Within r2SCAN+rVV10, the reaction N-H* + ZrCl4 → N-ZrCl3* + HCl (first ligand exchange) on Si(100)-2×1 slab with one NH2 on every dimer atom on one side of the row and one H on every dimer atom on the other (1.18 nm² cell) is found to have a change in outward dipole moment per cell from the pre-reaction to the post-reaction surface (any gaseous product removed) of -0.73 e Å. ZrCp(NMe2)3 adsorbed on a free sheet of graphene (coverage 0.77 per nm², intact) was studied in r2SCAN+rVV10, where its deformation energy of the surface equals 0.00 eV, its adsorbate strain energy (distortion/interaction analysis) equals 0.08 eV, its adsorbate-surface interaction energy relative to the deformed fragments equals -0.77 eV and its adsorption energy contribution from nonlocal vdW correlation equals -0.56 eV. Within rev-vdW-DF2, cyclo[BBB](ads) on Rh(211) is found to have a net charge of the adsorbed species by Bader analysis of 0.32 e, a ΔWF on adsorption, 1.07 nm² per adsorbate of 0.07 eV and a maximum harmonic vibrational wavenumber of the adsorbate of 708 1/cm. Within a mean-field microkinetic model on r2SCAN+rVV10//rev-vdW-DF2 (worse than guessing on published processes), thermal ALD of TiAl on Al-terminated γ-TiAl(110) from TiF4, then Al(CH3)2Cl, then H2 (doses: 10 Pa for 2 s then 100 Pa for 10 s then 100 Pa for 10 s, with 5 s purges) (remark: this model missed its lab check; saturation is unsure, as dense layers rebuild the surface; the slab's lower magnetic state isn't used; no growth of TiAl, with solid TiC favoured; that may be false, as this functional puts deposition too far uphill; not yet steady) is found to have a net GPC (Al, 100 °C) of 0.00 atoms/nm², a net GPC (Ti, 100 °C) of 0.00 atoms/nm², a net GPC (Al, 200 °C) of 0.091 atoms/nm² and a net GPC (Ti, 200 °C) of 0.00 atoms/nm². A recoiling Si atom in Si3N4 (β-Si3N4 structure, bonded to 4 N, 182-atom cell at 0 K, kicked along [0.18 -0.36 0.18 -1], 49° from pointing at a bonded neighbour, on a line that passes 0.8 Å from the Si atom 4.1 Å ahead) was studied in r2SCAN molecular dynamics, where its greatest distance of the primary recoil atom from its original site for an initial kinetic energy of 35.7 eV equals 2.97 Å, its greatest distance of the primary recoil atom from its original site for an initial kinetic energy of 42.8 eV equals 3.13 Å, its greatest distance of the primary recoil atom from its original site for an initial kinetic energy of 51.4 eV equals 3.28 Å, its greatest distance of the primary recoil atom from its original site for an initial kinetic energy of 61.6 eV equals 3.55 Å, its greatest distance of the primary recoil atom from its original site for an initial kinetic energy of 67.5 eV equals 4.55 Å and its greatest distance of the primary recoil atom from its original site for an initial kinetic energy of 74 eV equals 5.16 Å. Within rev-vdW-DF2, Cl adatom on freestanding monolayer 1T-SnSe2 (remark: a carrier spreads over the cell; one charge is never the lowest in HSE06 (negative U); its spin or shape changed in this method; such values missed their lab check) is found to have a charge-state transition level (+/0) referenced to the VBM of 0.38 eV, a charge-state transition level (+/0) under the CBM of 0.34 eV, a (+1/0) transition level referenced to vacuum of -5.80 eV, a charge-state transition level (0/-) referenced to the VBM of 0.91 eV, a charge-state transition level (0/-) under the CBM of -0.20 eV and a (0/-1) transition level referenced to vacuum of -5.26 eV. An N atom (bonded to N and O, and to Ru of the surface) of intact adsorbed N2O on bare Ru(0001) (coverage 0.99 per nm²) was studied in r2SCAN on r2SCAN+rVV10 geometries (remark: at best metastable, as a reacted form is lower), where its Bader charge on N in the ground state equals 0.05 e, its Bader charge on N in the core-hole state, including the charge of the hole equals -0.26 e and its screening electrons gained by the adsorbate with the core hole (Bader count, which overstates charge transfer) equals 0.94. Within DD-r2SCAN, V_N–V_Ga in GaN (net spin 1 μB at charge +1 and 0 μB at charge 0) (remark: such values missed their lab check) is found to have a PL FWHM (0 K, electron capture, initial charge +1) of 0.43 eV and a photoluminescence linewidth at 0 K for recombination of a valence-band hole with the defect in charge state 0 of 0.38 eV. Within r2SCAN+rVV10//rev-vdW-DF2, SiN* → N* + Si* on Al/Ir-terminated IrAl(110) (remark: the same calculation in rev-vdW-DF2 missed its lab check) is found to have a reaction barrier measured from the adsorbed reactant of 0.71 eV. An O atom (bonded to 1 In, 1 Ga and 1 Zn at 1.85 to 2.08 Å) in amorphous InGaZnO4 (cooled at 270 K/ps) (defect-free, quenched sample 3) was studied in r2SCAN (remark: such values missed their lab check; a learned potential made the glass), where its ¹⁷O C_Q equals 4.36 MHz and its EFG asymmetry parameter η equals 0.46. The reaction [C2H3O2]* + HfCpCl3 → Cl* + [C2H3O2]Hf(C5H5)Cl2* (HfCpCl3 = trichloro(cyclopentadienyl)hafnium) at a full inhibitor layer of acetic acid (bound by AcOH → C2H3O2* + ½ H2; 7.4 per nm²) on clean W(110) surface (1.48 nm² cell, gas at 10 Pa) was studied in transition-state theory on rev-vdW-DF2//r2SCAN+rVV10 (remark: not checked against measurements; from a constrained structure, not a true saddle; the final products' energy is unknown; with estimated vibrations), where its log10 of the net turnover frequency in s⁻¹ at 150 °C, neglecting competing reactions equals -53.1, its log10 of the net turnover frequency in s⁻¹ at 250 °C, neglecting competing reactions equals -43.3 and its log10 of the net turnover frequency in s⁻¹ at 350 °C, neglecting competing reactions equals -36.6. Within a collision-limit estimate on ωB97M-V//PBE0-D3(BJ), the gas-phase reaction HfPhCl3 → HfCl3 + Ph (remark: not checked against measurements) is found to have a common logarithm of an upper bound on the high-pressure-limit rate constant in s⁻¹ at 200 °C of -21.7, a common logarithm of an upper bound on the high-pressure-limit rate constant in s⁻¹ at 300 °C of -14.7 and a common logarithm of an upper bound on the high-pressure-limit rate constant in s⁻¹ at 400 °C of -9.8. a T-phase (P4mm) KNbO3 (001) layer between two grounded Al (001) contacts (16 cation planes thick, ending in NbO2 below and KO above, fcc Al strained to fit the film, abrupt single-domain model, polarized away from the top interface) was studied in r2SCAN+rVV10 (remark: not checked against measurements; an electrode reconstructed; sensitive to the k-mesh; carriers spilled into the film in r2SCAN+rVV10, so barriers and fields reflect a pinned band edge, not the interface), where its out-of-plane electric field Ez inside the film (negative if antiparallel to P) equals -1.3 MV/cm. layered hexagonal GaN alloyed with Lu (16.7% of the cation sublattice), flat layers imposed (clamped to the wurtzite phase's (0001) plane at +2% biaxial strain, one quasi-random Ga40Lu8N48 cell) was studied in r2SCAN+rVV10, where its crystal volume per cation-sublattice site equals 23.28 Å³, its c/a axial ratio equals 1.455 and its average in-plane stress (positive = tensile, negative = compressive) equals -8.8 GPa. Within ωB97X-D3(BJ), the exchange reaction CuCl(g) + Zn(C2H5)2(g) → Cu(C2H5)(g) + Zn(C2H5)Cl(g) is found to have a length of the newly formed Cu–C bond in the first product of 1.92 Å, a Mayer bond order between the newly bonded Cu and C atoms in the first product of 1.09, a q_Cu (Hirshfeld, product 1) of 0.26 e, a length of the new zinc–chlorine bond in the second reaction product of 2.11 Å, a Zn–Cl Mayer bond order in the second product (new bond) of 1.02 and a Hirshfeld charge on Zn in the second product of 0.50 e. The W_Ce defect in ceria (CeO2) (space group Fm-3m, No. 225) was studied in r2SCAN (remark: the spin is unsure), where its no. of unpaired electrons for defect charge +2 equals 0.0 and its no. of unpaired electrons for defect charge +1 equals 1. Within r2SCAN on rescaled RPBE geometries, the B–vacancy complex in cubic Co (space group Fm-3m, No. 225) (ferromagnetic, vacancies in equilibrium, under 1 bar each of B2H6 and H2, if no compound forms) (remark: not checked against measurements; this functional tends to overestimate metals' moments; beyond the dilute limit, so only a formal value) is found to have a log₁₀ solubility of B (B/host atomic ratio) at 800 °C of 1.0. Within optB88-vdW//rev-vdW-DF2, Al(C2H5)2F adspecies on the Al termination of Al3Ta(110) (remark: the same calculation in rev-vdW-DF2 missed its lab check on binding energies) is found to have a Gibbs free energy change on adsorption (harmonic) at 200 °C and 10 Pa of -0.30 eV, a Gibbs free energy change on adsorption (harmonic) at 300 °C and 10 Pa of -0.01 eV and a Gibbs free energy change on adsorption (harmonic) at 400 °C and 10 Pa of 0.29 eV. Within PBEsol, TiO2:Zr (rutile, 1 Zr_Ti in 8 f.u.) ((110) film clamped to the lattice of IrO2, space group Cm, the ideal rutile cell's axes a ≤ b, single domain at 0 K and fixed strain) (remark: the same calculation in r2SCAN+rVV10 missed its lab check; for one orientation of the dopants; seems to include a switch that may be irreversible; the cell is polar, so this may be a frozen ferroelectric's response; its symmetry isn't settled; r2SCAN+rVV10 missed a lab check of how strain shifts anatase's soft mode; undoped rutile TiO2 comes out much too soft) is found to have a through-thickness polarization induced by a 1 MV/cm field (polarity with the stronger response) of 21.18 μC/cm² and an out-of-plane energy storage density at 1 MV/cm (softer polarity) of 7.30 J/cm³. a substitutional H on an O site in amorphous indium zinc oxide (In/Zn = 2/1) (mean over sites) was studied in DD-PBE0 (remark: a learned potential made the glass; not checked against measurements), where its reaction energy per H atom for vacancy filling by H2 gas (negative if favourable), vacancy charge 0 empty and +1 filled, EF at the conduction band minimum equals -0.37 eV and its reaction energy per H atom for vacancy filling by H2 gas (negative if favourable), vacancy charge +2 empty and +1 filled, EF at the conduction band minimum equals -0.16 eV. The etch step (*O)2SiF2 + MeOH(g) → (*O)SiF2(OCH3) + *OH (MeOH breaking the Si-O back bond; once the site has reacted with 1 HF) on α-cristobalite SiO2(101) slab terminated by 4.9 single Si–OH groups per nm² of surface (1.63 nm² cell) was studied in r2SCAN+rVV10 (remark: charges from the smooth valence density), where its QTAIM charge of the reacting Si atom in the transition state equals 3.27 e and its QTAIM charge of the reacting H atom in the transition state equals 0.66 e. Within PBEsol, V_Ir–Cr_Ir in Ir (in the lowest form on its migration path) (remark: a rival form or path lies close; this method missed its lab check) is found to have a lowest eigenvalue of the elastic dipole tensor (positive for lattice expansion) of -19.2 eV, an intermediate eigenvalue of the elastic dipole tensor (positive for lattice expansion) of -19.2 eV and a P1 (elastic dipole principal values ordered P1 ≥ P2 ≥ P3, positive for dilatation of the crystal) of -18.6 eV. BuNH2 adsorbed on hydroxylated α-Al2O3(0001), with 15.3 bridging OH per nm² (coverage 0.73 per nm², intact) was studied in r2SCAN+rVV10, where its net charge of the adsorbed species by Bader partitioning equals 0.02 e and its adsorption-induced vacuum level shift equals -0.20 eV. Within r2SCAN+rVV10 with HSE06 band edges + a hydrogenic model with r2SCAN's band mass, Er on the Sn site in α-SnO (space group No. 129) (remark: an unsure finite-size correction; this method missed its lab check; 4f levels left out) is found to have a charge-state transition level (+/0) referenced to the VBM of 0.26 eV and a charge-state transition level (+/0) under the CBM of 0.01 eV.